Relaxed structures from a DFT study of a Si vacancy near the interface of nitrided SiO2 on the polar faces of 4H-SiC

They can include metastable forms and reference structures, such as a clean host or a free molecule. Learned potentials proposed many of the starting structures, and made any amorphous part.

A periodic cell (C83H3N13O62Si121, net moment 2 μB), relaxed in HSE06:
282
Lattice="11.0972 0 0 -0.4268 11.089 0 -0.4669 -0.38 26.8402" pbc="T T T"
C 7.977 0.719 0.546
C 2.019 2.067 0.748
C 3.281 7.306 0.732
C 0.198 7.958 0.706
C 10.122 2.963 0.81
C 6.334 6.536 0.791
N 4.993 1.388 0.948
C 1.203 5.074 0.914
N 8.364 8.803 0.916
N 5.39 9.579 0.888
N 10.534 10.985 0.918
N 7.087 3.626 0.993
N 4.187 4.295 1.013
N 9.242 5.845 1.046
N 2.435 10.257 0.979
Si 9.718 1.156 1.304
Si 5.022 7.871 1.324
Si 10.036 9.305 1.313
Si 7.09 10.027 1.262
Si 1.562 0.325 1.4
Si 6.67 1.919 1.362
Si 3.75 2.597 1.395
Si 1.978 8.562 1.377
Si 4.125 10.769 1.389
Si 0.753 3.341 1.457
Si 8.768 4.155 1.453
Si 5.837 4.793 1.467
Si 2.94 5.528 1.463
Si -0.172 6.271 1.513
Si 8.049 7.1 1.452
C 9.667 1.18 3.19
C 6.694 1.875 3.248
C 4.998 7.794 3.236
C 10.112 9.261 3.221
C 7.104 10.058 3.183
C 1.552 0.365 3.3
C 3.7 2.594 3.287
C 0.732 3.336 3.324
C 8.822 4.109 3.317
C 5.858 4.847 3.33
C 2.883 5.571 3.328
C 7.996 7.091 3.335
C 1.975 8.509 3.278
C 4.126 10.745 3.271
C -0.13 6.313 3.368
Si 8.825 10.533 3.785
Si 6.258 0.164 3.887
Si 3.263 0.868 3.915
Si 0.268 1.599 3.906
Si 8.387 2.375 3.891
Si 5.415 3.105 3.914
Si 2.442 3.83 3.934
Si 10.537 4.573 3.943
Si 7.562 5.357 3.945
Si 4.587 6.081 3.929
Si 1.592 6.789 3.94
Si 6.711 8.339 3.89
Si 3.701 9.019 3.889
Si 0.671 9.721 3.946
Si 9.709 7.601 3.979
C 6.244 0.176 5.782
C 3.234 0.843 5.804
C 0.197 1.525 5.791
C 8.372 2.361 5.777
C 5.407 3.118 5.801
C 2.421 3.814 5.813
C 10.541 4.568 5.816
C 7.588 5.377 5.821
C 4.601 6.092 5.811
C 1.606 6.772 5.821
C 6.768 8.387 5.793
C 3.707 9.011 5.79
C 9.798 7.702 5.905
C 0.574 9.618 5.89
Si 1.504 0.31 6.419
Si 9.524 1.003 6.394
Si 6.675 1.887 6.418
Si 3.701 2.586 6.418
Si 0.695 3.293 6.413
Si 8.831 4.088 6.412
Si 5.867 4.851 6.43
Si 2.889 5.55 6.426
Si -0.102 6.302 6.433
Si 8.036 7.127 6.442
Si 5.029 7.826 6.429
Si 7.177 10.154 6.447
Si 4.124 10.731 6.423
Si 2.01 8.485 6.45
C 10.43 8.959 6.588
C 10.177 9.198 8.121
C 1.587 0.346 8.284
C 9.678 1.07 8.271
C 6.705 1.859 8.309
C 3.733 2.59 8.293
C 0.735 3.31 8.288
C 8.831 4.073 8.28
C 5.858 4.819 8.314
C 2.892 5.546 8.299
C -0.115 6.281 8.298
C 7.996 7.038 8.318
C 5.011 7.775 8.313
C 2.028 8.489 8.335
C 7.136 9.998 8.323
C 4.146 10.719 8.316
Si 4.999 1.358 8.941
Si 2.036 2.058 8.884
Si 10.095 2.81 8.852
Si 7.136 3.585 8.937
Si 4.155 4.313 8.948
Si 1.177 5.07 8.888
Si 9.281 5.788 8.931
Si 6.287 6.543 8.944
Si 0.317 7.992 8.942
Si 8.452 8.766 8.883
Si 5.431 9.488 8.95
Si -0.541 10.937 8.875
Si 7.985 0.625 8.952
Si 3.308 7.262 8.959
Si 2.438 10.219 8.956
C 2.052 2.049 10.742
C 10.092 2.815 10.703
C 1.178 5.088 10.746
C -0.107 -0.132 10.797
C 7.99 0.628 10.836
C 4.999 1.354 10.833
C 7.146 3.587 10.828
C 9.284 5.784 10.827
C 6.288 6.536 10.835
C 8.445 8.774 10.792
C 5.423 9.472 10.846
C 4.158 4.314 10.854
C 3.294 7.253 10.862
C 0.291 8 10.85
C 2.434 10.213 10.862
Si 0.739 3.316 11.134
Si 9.719 1.121 11.416
Si 6.704 1.865 11.44
Si 8.876 4.047 11.429
Si 8.008 7.041 11.414
Si 7.135 9.987 11.436
Si 1.593 0.374 11.483
Si 3.71 2.586 11.458
Si 5.876 4.812 11.475
Si 2.855 5.524 11.488
Si -0.109 6.258 11.481
Si 4.998 7.739 11.491
Si 1.996 8.478 11.48
Si 10.132 9.263 11.463
Si 4.149 10.713 11.459
C 0.742 3.315 12.858
C 9.74 1.154 13.316
C 6.691 1.875 13.305
C 8.914 4.037 13.344
C 8.013 7.052 13.28
C 7.121 9.996 13.324
C 4.145 10.699 13.346
C 3.695 2.601 13.365
C 5.916 4.822 13.387
C 2.833 5.488 13.424
C -0.119 6.238 13.434
C 4.979 7.709 13.41
C 1.976 8.469 13.364
C 10.122 9.3 13.37
C 1.598 0.403 13.475
Si 6.264 0.15 13.934
Si 0.367 1.826 13.878
Si 8.418 2.344 13.909
Si 2.217 3.722 13.876
Si -0.365 4.367 13.886
Si 7.677 5.323 13.907
Si 9.689 7.572 13.944
Si 3.692 8.969 13.921
Si 8.812 10.541 13.93
Si 3.342 0.877 13.994
Si 5.43 3.118 13.985
Si 4.562 5.949 14.049
Si 6.712 8.253 13.955
Si 1.574 6.718 14.078
Si 0.727 9.73 14.055
C 0.74 3.284 15.17
H 6.732 8.249 15.435
O 8.405 2.177 15.546
O 7.974 5.452 15.518
O 3.491 8.927 15.543
O 3.649 0.961 15.617
O 8.556 10.728 15.563
N 6.308 0.405 15.677
N 5.382 3.097 15.746
O 4.56 5.665 15.689
N 9.517 7.772 15.656
N 0.743 9.42 15.8
N 1.637 6.787 15.857
Si 7.931 0.747 16.175
Si 5.064 1.459 16.282
H 0.724 3.255 16.258
Si 2.134 8.43 16.277
Si 9.001 6.318 16.419
Si 5.024 4.489 16.728
O 10.369 5.441 16.694
Si -0.61 8.773 16.685
Si 0.616 6.255 17.177
O 6.134 5.173 17.704
O 8.231 6.766 17.736
O 0.034 7.682 17.712
O 7.923 0.865 17.754
O 3.935 3.928 17.833
O 2.583 8.434 17.806
O 9.795 9.697 17.818
O 4.907 1.514 17.898
Si 6.888 6.347 18.515
O 1.157 5.66 18.61
Si 4 2.581 18.746
O 5.972 7.672 18.689
O 0.279 0.663 18.828
O 2.516 1.984 18.945
Si 10.019 10.475 19.211
Si 7.626 0.376 19.253
Si 2.466 8.859 19.342
O 6.03 10.337 19.297
O 2.068 10.423 19.368
Si 1.722 0.744 19.561
Si 5.537 8.84 19.725
O 8.999 -0.264 19.764
O 7.452 5.816 19.924
Si 0.687 6.381 20.029
O 3.948 8.777 19.964
O 7.418 1.72 20.121
O 10.149 6.209 20.131
O 1.431 7.843 20.078
O 4.605 2.787 20.222
O -0.374 9.832 20.563
O 8.923 3.882 20.843
Si 8.809 5.51 20.751
O 6.211 8.471 21.137
O 1.425 0.878 21.161
Si 7.912 2.703 21.32
O 1.201 5.684 21.404
Si 5.121 2.616 21.74
Si 0.211 10.7 21.828
O 6.542 3.385 21.87
O 5.436 1.08 22.162
O 8.565 6.101 22.225
O 7.619 10.416 22.156
O 8.631 1.838 22.487
Si 6.613 9.211 22.496
O 10.527 0.08 22.766
O 4.002 3.129 22.771
O 1.256 9.94 22.807
Si 8.969 0.339 22.997
Si 1.304 5.792 23.009
O 5.335 9.826 23.261
O 7.339 8.15 23.424
Si 5.288 0.247 23.541
O 1.853 4.381 23.538
Si 7.737 6.603 23.497
O 2.347 6.928 23.478
O 6.409 5.704 23.712
O -0.082 6.125 23.759
O 3.729 0.225 23.879
Si 3.197 3.673 24.051
Si 2.035 10.376 24.166
O 8.616 0.029 24.563
O 4.587 7.326 24.704
O 6.142 0.886 24.78
O 4.205 4.692 24.801
O 8.655 6.563 24.805
Si 2.993 7.539 24.817
Si 5.299 5.877 24.861
O 2.561 9.072 24.935
O 1.517 0.156 25.139
O 2.648 2.557 25.088
Si 10.134 6.068 25.114
O -0.044 2.187 25.237
O 8.281 2.378 25.357
Si 7.602 0.883 25.512
O 9.977 4.491 25.488
Si 1.429 1.671 25.705
Si 9.738 2.932 25.839
O 2.545 6.741 26.165
O -0.288 7.147 26.155
O 6.111 5.9 26.251
H 0.768 4.706 26.664

A periodic cell (C83H3N13O62Si121, charge -1, net moment 3 μB), relaxed in HSE06:
282
Lattice="11.0972 0 0 -0.4268 11.089 0 -0.4669 -0.38 26.8402" pbc="T T T"
C 7.989 0.701 0.56
C 2.034 2.063 0.729
C 3.29 7.29 0.705
C 0.206 7.945 0.692
C 10.132 2.942 0.819
C 6.335 6.518 0.768
C 1.216 5.059 0.881
N 8.373 8.786 0.902
N 5.401 9.563 0.886
N 10.545 10.971 0.91
N 5.008 1.376 0.951
N 7.098 3.608 0.996
N 4.197 4.283 0.996
N 9.249 5.825 1.025
N 2.45 10.248 0.959
Si 9.734 1.135 1.33
Si 5.025 7.854 1.315
Si 10.046 9.288 1.316
Si 7.1 10.002 1.278
Si 1.577 0.324 1.381
Si 6.684 1.902 1.38
Si 3.764 2.588 1.393
Si 0.767 3.334 1.45
Si 2.947 5.516 1.449
Si 8.046 7.078 1.426
Si 1.992 8.547 1.351
Si 4.137 10.755 1.393
Si 8.778 4.139 1.462
Si 5.845 4.777 1.463
Si -0.159 6.251 1.489
C 9.686 1.139 3.218
C 4.991 7.773 3.22
C 1.991 8.491 3.233
C 10.124 9.242 3.221
C 7.123 10.026 3.188
C 1.576 0.382 3.257
C 6.714 1.854 3.264
C 3.714 2.59 3.28
C 0.747 3.335 3.311
C 8.833 4.091 3.322
C 5.859 4.829 3.322
C 2.884 5.563 3.312
C -0.116 6.291 3.328
C 7.976 7.061 3.288
C 4.139 10.731 3.272
Si 6.277 0.135 3.9
Si 3.28 0.866 3.914
Si 0.299 1.602 3.899
Si 8.413 2.352 3.911
Si 5.429 3.088 3.918
Si 2.455 3.828 3.93
Si 10.55 4.569 3.944
Si 7.561 5.337 3.944
Si 4.584 6.062 3.924
Si 1.589 6.788 3.924
Si 9.692 7.55 3.932
Si 6.7 8.299 3.876
Si 3.702 9.003 3.886
Si 0.716 9.736 3.892
Si 8.836 10.488 3.858
C 0.875 9.77 5.725
C 8.713 10.592 5.695
C 6.26 0.134 5.797
C 3.287 0.881 5.803
C 0.301 1.608 5.787
C 8.414 2.364 5.8
C 5.434 3.092 5.802
C 2.451 3.832 5.81
C 10.559 4.564 5.819
C 7.548 5.327 5.82
C 4.581 6.058 5.807
C 1.594 6.782 5.809
C 9.656 7.402 5.758
C 6.69 8.279 5.78
C 3.716 8.993 5.789
Si 1.567 0.361 6.408
Si 9.698 1.099 6.402
Si 6.711 1.854 6.42
Si 3.731 2.598 6.417
Si 0.738 3.33 6.415
Si 8.835 4.095 6.412
Si 5.853 4.82 6.428
Si 2.877 5.56 6.422
Si -0.124 6.319 6.423
Si 7.986 7.065 6.43
Si 4.998 7.78 6.424
Si 1.995 8.504 6.434
Si 7.133 9.989 6.414
Si 4.129 10.725 6.417
C 1.585 0.364 8.287
C 9.691 1.105 8.28
C 6.707 1.859 8.312
C 3.735 2.602 8.297
C 0.739 3.333 8.299
C 8.829 4.091 8.287
C 5.847 4.818 8.318
C 2.88 5.558 8.302
C -0.128 6.303 8.298
C 7.977 7.042 8.322
C 4.993 7.773 8.318
C 2.01 8.504 8.331
C 7.122 9.991 8.308
C 4.135 10.723 8.318
C 10.121 9.254 8.48
Si -0.117 -0.11 8.924
Si 7.99 0.623 8.93
Si 4.998 1.361 8.937
Si 2.036 2.073 8.887
Si 10.092 2.836 8.864
Si 7.133 3.591 8.934
Si 4.145 4.324 8.949
Si 1.164 5.093 8.891
Si 9.27 5.809 8.931
Si 6.274 6.544 8.946
Si 0.293 8.018 8.946
Si 8.412 8.77 8.93
Si 5.419 9.493 8.945
Si 3.289 7.277 8.958
Si 2.424 10.23 8.953
C 10.085 2.836 10.716
C -0.106 -0.087 10.849
C 7.989 0.631 10.832
C 4.992 1.363 10.835
C 2.048 2.066 10.75
C 7.138 3.596 10.831
C 1.168 5.104 10.754
C 9.272 5.801 10.838
C 6.274 6.541 10.844
C 8.402 8.775 10.843
C 5.41 9.482 10.849
C 4.148 4.326 10.861
C 3.282 7.266 10.868
C 0.287 8.006 10.874
C 2.421 10.226 10.87
Si 0.733 3.331 11.139
Si 9.71 1.144 11.433
Si 6.701 1.87 11.435
Si 8.867 4.064 11.432
Si 7.989 7.048 11.434
Si 1.588 0.394 11.501
Si 3.705 2.597 11.459
Si 5.866 4.82 11.476
Si 2.845 5.538 11.488
Si -0.118 6.274 11.488
Si 4.986 7.749 11.491
Si 1.985 8.49 11.487
Si 10.117 9.279 11.456
Si 7.117 9.997 11.451
Si 4.137 10.723 11.458
C 0.734 3.325 12.865
C 9.725 1.171 13.335
C 6.683 1.884 13.308
C 7.998 7.057 13.303
C 7.106 10.01 13.34
C 3.687 2.611 13.371
C 8.903 4.049 13.354
C 5.906 4.83 13.394
C 2.824 5.499 13.43
C -0.129 6.247 13.446
C 4.968 7.72 13.417
C 1.968 8.482 13.377
C 10.111 9.312 13.381
C 4.135 10.711 13.352
C 1.591 0.416 13.495
Si 6.253 0.161 13.939
Si 0.357 1.838 13.888
Si 8.406 2.357 13.919
Si 2.209 3.733 13.88
Si -0.374 4.379 13.89
Si 7.666 5.33 13.919
Si 9.678 7.583 13.949
Si 3.683 8.981 13.927
Si 8.802 10.553 13.937
Si 3.333 0.888 14.002
Si 5.421 3.126 13.984
Si 6.7 8.264 13.965
Si 4.552 5.96 14.051
Si 1.565 6.73 14.079
Si 0.715 9.742 14.06
C 0.732 3.297 15.179
H 6.714 8.264 15.446
O 7.961 5.452 15.536
O 3.639 0.972 15.628
O 8.386 2.193 15.561
O 3.487 8.939 15.553
O 8.548 10.74 15.575
N 6.298 0.414 15.685
N 5.373 3.105 15.75
O 4.551 5.675 15.695
N 9.51 7.776 15.667
N 0.735 9.429 15.811
N 1.63 6.796 15.863
Si 7.919 0.757 16.179
Si 5.056 1.468 16.283
H 0.716 3.27 16.266
Si 2.127 8.44 16.279
Si 8.992 6.322 16.424
Si 5.014 4.494 16.727
O 10.36 5.447 16.706
Si -0.616 8.776 16.69
Si 0.609 6.263 17.175
O 6.123 5.175 17.71
O 8.225 6.77 17.745
O 0.027 7.687 17.722
O 7.913 0.869 17.76
O 3.928 3.932 17.839
O 2.575 8.443 17.811
O 9.784 9.697 17.825
O 4.902 1.517 17.901
Si 6.881 6.346 18.517
O 1.154 5.663 18.607
Si 3.998 2.584 18.747
O 5.965 7.672 18.697
O 0.278 0.663 18.827
O 2.513 1.989 18.954
Si 10.014 10.478 19.213
Si 7.621 0.378 19.258
Si 2.461 8.861 19.347
O 6.028 10.336 19.306
O 2.067 10.427 19.384
Si 1.718 0.747 19.567
Si 5.533 8.839 19.732
O 8.998 -0.255 19.769
O 7.443 5.807 19.925
Si 0.679 6.382 20.022
O 3.943 8.777 19.971
O 7.412 1.72 20.128
O 10.14 6.209 20.121
O 1.426 7.843 20.082
O 4.614 2.78 20.219
O -0.378 9.835 20.563
Si 8.804 5.507 20.747
O 8.921 3.879 20.845
O 6.208 8.467 21.142
O 1.412 0.886 21.163
Si 7.911 2.699 21.327
O 1.185 5.675 21.393
Si 5.123 2.607 21.739
Si 0.207 10.701 21.83
O 6.541 3.381 21.877
O 5.445 1.075 22.171
O 8.565 6.104 22.218
O 7.621 10.41 22.157
O 8.632 1.832 22.49
Si 6.616 9.206 22.502
O 3.987 3.117 22.749
O 10.524 0.073 22.772
O 1.261 9.94 22.796
Si 8.966 0.332 23.007
Si 1.287 5.782 22.999
O 5.339 9.82 23.265
O 7.345 8.143 23.425
O 1.84 4.37 23.517
Si 7.734 6.593 23.493
O 2.327 6.923 23.457
Si 5.294 0.242 23.551
O 6.403 5.696 23.686
O -0.099 6.107 23.748
O 3.733 0.217 23.875
Si 3.185 3.663 24.031
Si 2.037 10.37 24.161
O 8.611 0.013 24.567
O 4.581 7.317 24.651
O 6.147 0.874 24.79
O 4.196 4.684 24.766
Si 5.288 5.868 24.834
O 8.644 6.536 24.803
Si 2.989 7.527 24.794
O 2.559 9.059 24.917
O 1.515 0.149 25.125
O 2.643 2.544 25.062
Si 10.127 6.047 25.114
O -0.046 2.171 25.23
O 8.284 2.359 25.361
Si 7.606 0.865 25.534
O 9.975 4.469 25.477
Si 1.429 1.664 25.699
Si 9.739 2.912 25.849
O 2.561 6.718 26.135
O -0.294 7.14 26.135
O 6.09 5.886 26.222
H 0.793 4.681 26.633

A periodic cell (C83H3N13O62Si121, charge -1, net moment 1 μB), relaxed in HSE06:
282
Lattice="11.0972 0 0 -0.4268 11.089 0 -0.4669 -0.38 26.8402" pbc="T T T"
C 7.992 0.704 0.559
C 2.037 2.068 0.725
C 3.294 7.292 0.701
C 0.21 7.948 0.692
C 10.134 2.945 0.817
C 6.34 6.521 0.766
N 5.012 1.379 0.949
C 1.218 5.063 0.881
N 8.379 8.789 0.904
N 5.405 9.566 0.884
N 10.549 10.974 0.909
N 7.101 3.611 0.995
N 4.2 4.287 0.994
N 9.252 5.828 1.025
N 2.454 10.252 0.954
Si 9.736 1.138 1.329
Si 5.029 7.856 1.312
Si 1.998 8.55 1.343
Si 10.05 9.291 1.318
Si 7.104 10.005 1.279
Si 1.582 0.329 1.373
Si 6.687 1.905 1.379
Si 3.767 2.592 1.389
Si 0.77 3.338 1.448
Si 2.95 5.519 1.447
Si 8.05 7.081 1.428
Si 4.142 10.758 1.39
Si 8.78 4.142 1.462
Si 5.848 4.781 1.462
Si -0.157 6.255 1.491
C 1.582 0.39 3.248
C 9.688 1.14 3.217
C 4.994 7.775 3.217
C 1.998 8.492 3.225
C 10.13 9.245 3.226
C 7.127 10.028 3.188
C 6.716 1.857 3.263
C 3.717 2.594 3.276
C 0.749 3.338 3.309
C 8.835 4.094 3.321
C 5.861 4.832 3.321
C 2.886 5.566 3.31
C -0.115 6.295 3.33
C 7.979 7.065 3.289
C 4.143 10.734 3.269
Si 6.281 0.137 3.899
Si 3.286 0.871 3.908
Si 0.301 1.605 3.896
Si 8.415 2.354 3.911
Si 5.432 3.091 3.916
Si 2.456 3.831 3.928
Si 10.551 4.572 3.944
Si 7.563 5.34 3.946
Si 4.586 6.064 3.923
Si 1.591 6.79 3.922
Si 9.692 7.553 3.944
Si 6.703 8.301 3.877
Si 3.708 9.005 3.881
Si 0.73 9.742 3.866
Si 8.837 10.489 3.861
C 0.936 9.791 5.698
C 8.714 10.59 5.697
C 6.262 0.135 5.795
C 3.293 0.885 5.798
C 0.301 1.609 5.785
C 8.415 2.363 5.798
C 5.434 3.093 5.8
C 2.45 3.833 5.808
C 10.558 4.566 5.818
C 7.547 5.327 5.821
C 4.58 6.059 5.806
C 1.592 6.785 5.808
C 9.655 7.416 5.767
C 6.691 8.28 5.779
C 3.721 8.995 5.785
Si 1.578 0.382 6.41
Si 9.696 1.098 6.403
Si 6.712 1.855 6.419
Si 3.733 2.603 6.417
Si 0.736 3.332 6.414
Si 8.834 4.096 6.412
Si 5.853 4.821 6.428
Si 2.876 5.561 6.421
Si -0.132 6.324 6.424
Si 7.992 7.067 6.431
Si 5.002 7.779 6.424
Si 2.012 8.495 6.438
Si 7.136 9.989 6.415
Si 4.133 10.727 6.417
C 1.582 0.363 8.284
C 9.689 1.105 8.279
C 6.706 1.859 8.311
C 3.732 2.601 8.296
C 0.737 3.332 8.298
C 8.827 4.09 8.286
C 5.845 4.817 8.318
C 2.878 5.558 8.301
C -0.13 6.301 8.299
C 7.974 7.04 8.323
C 4.991 7.773 8.317
C 2.005 8.504 8.329
C 7.121 9.991 8.308
C 4.134 10.723 8.316
C 10.114 9.25 8.457
Si -0.125 -0.121 8.917
Si 7.988 0.622 8.929
Si 4.996 1.362 8.936
Si 2.033 2.073 8.887
Si 10.09 2.835 8.864
Si 7.131 3.59 8.933
Si 4.143 4.324 8.949
Si 1.161 5.093 8.89
Si 9.267 5.809 8.931
Si 6.273 6.544 8.945
Si 0.28 8.021 8.94
Si 8.418 8.77 8.927
Si 5.419 9.493 8.944
Si 3.286 7.276 8.958
Si 2.422 10.23 8.952
C 2.046 2.065 10.749
C 10.082 2.835 10.715
C -0.109 -0.089 10.845
C 7.986 0.63 10.831
C 4.99 1.363 10.834
C 7.136 3.595 10.831
C 1.166 5.103 10.753
C 9.27 5.801 10.838
C 6.271 6.54 10.844
C 8.397 8.774 10.843
C 5.407 9.481 10.848
C 4.145 4.325 10.86
C 3.279 7.266 10.867
C 0.285 8.006 10.87
C 2.418 10.225 10.867
Si 0.731 3.331 11.139
Si 9.709 1.142 11.43
Si 6.699 1.869 11.434
Si 8.864 4.064 11.432
Si 7.986 7.048 11.434
Si 7.115 9.995 11.45
Si 1.584 0.393 11.498
Si 3.702 2.597 11.458
Si 5.863 4.819 11.475
Si 2.842 5.537 11.487
Si -0.121 6.274 11.485
Si 4.984 7.748 11.49
Si 1.98 8.489 11.485
Si 10.113 9.278 11.451
Si 4.134 10.722 11.456
C 0.731 3.325 12.864
C 9.723 1.17 13.333
C 6.68 1.883 13.307
C 7.996 7.055 13.302
C 7.104 10.009 13.34
C 3.685 2.61 13.37
C 8.9 4.048 13.354
C 5.904 4.829 13.393
C 2.822 5.499 13.429
C -0.132 6.247 13.445
C 4.966 7.719 13.415
C 1.966 8.482 13.375
C 10.108 9.311 13.378
C 4.132 10.71 13.351
C 1.589 0.415 13.492
Si 6.251 0.16 13.937
Si 0.355 1.837 13.886
Si 8.404 2.356 13.917
Si 2.207 3.732 13.879
Si -0.376 4.378 13.889
Si 7.664 5.33 13.919
Si 9.676 7.583 13.947
Si 3.681 8.98 13.925
Si 8.8 10.552 13.935
Si 3.33 0.887 14
Si 5.418 3.126 13.982
Si 4.55 5.959 14.05
Si 6.697 8.263 13.963
Si 1.562 6.729 14.077
Si 0.712 9.742 14.058
C 0.73 3.297 15.177
H 6.711 8.26 15.445
O 7.959 5.451 15.535
O 3.637 0.971 15.626
O 8.383 2.192 15.559
O 3.485 8.939 15.551
O 8.546 10.739 15.574
N 6.296 0.413 15.684
N 5.371 3.105 15.748
O 4.549 5.674 15.694
N 9.508 7.777 15.665
N 0.734 9.428 15.809
N 1.628 6.796 15.861
Si 7.918 0.756 16.177
Si 5.054 1.467 16.281
H 0.714 3.271 16.265
Si 2.126 8.439 16.276
Si 8.989 6.323 16.422
Si 5.013 4.494 16.726
O 10.357 5.447 16.705
Si -0.617 8.776 16.688
Si 0.607 6.263 17.173
O 6.122 5.175 17.709
O 8.221 6.772 17.743
O 0.026 7.687 17.721
O 7.913 0.869 17.758
O 3.927 3.932 17.838
O 2.575 8.44 17.809
O 9.786 9.699 17.823
O 4.9 1.516 17.9
Si 6.878 6.347 18.516
O 1.153 5.664 18.605
Si 3.996 2.584 18.745
O 5.961 7.671 18.697
O 0.273 0.667 18.829
O 2.511 1.99 18.952
Si 10.013 10.479 19.212
Si 7.62 0.377 19.255
Si 2.458 8.862 19.343
O 6.025 10.337 19.302
O 2.063 10.428 19.377
Si 1.716 0.749 19.564
Si 5.529 8.84 19.73
O 8.995 -0.259 19.767
O 7.442 5.81 19.925
Si 0.678 6.383 20.019
O 3.939 8.78 19.97
O 7.412 1.719 20.126
O 10.139 6.21 20.118
O 1.424 7.844 20.08
O 4.613 2.777 20.217
O -0.379 9.836 20.563
Si 8.804 5.507 20.743
O 8.921 3.878 20.838
O 6.205 8.471 21.141
O 1.414 0.886 21.162
Si 7.912 2.7 21.323
O 1.184 5.676 21.391
Si 5.124 2.607 21.736
Si 0.207 10.702 21.828
O 6.542 3.382 21.873
O 5.447 1.076 22.171
O 8.568 6.1 22.217
O 7.622 10.412 22.156
O 8.633 1.834 22.487
Si 6.617 9.207 22.5
O 3.99 3.119 22.747
O 10.525 0.075 22.771
O 1.261 9.941 22.795
Si 8.967 0.335 23.004
Si 1.289 5.785 22.997
O 5.343 9.822 23.268
O 7.349 8.143 23.419
O 1.843 4.372 23.514
Si 7.737 6.593 23.49
O 2.331 6.925 23.453
Si 5.296 0.243 23.551
O 6.405 5.697 23.684
O -0.095 6.11 23.749
O 3.735 0.217 23.874
Si 3.188 3.666 24.028
Si 2.038 10.371 24.159
O 8.613 0.016 24.565
O 4.584 7.319 24.649
O 6.148 0.876 24.791
O 4.198 4.687 24.764
Si 5.291 5.87 24.832
O 8.647 6.539 24.801
Si 2.992 7.529 24.79
O 2.56 9.06 24.916
O 1.517 0.151 25.124
O 2.646 2.547 25.058
Si 10.129 6.05 25.113
O -0.045 2.174 25.227
O 8.286 2.361 25.36
Si 7.608 0.867 25.533
O 9.977 4.472 25.477
Si 1.432 1.667 25.695
Si 9.741 2.915 25.848
O 2.564 6.718 26.131
O -0.293 7.144 26.135
O 6.093 5.889 26.221
H 0.793 4.686 26.633
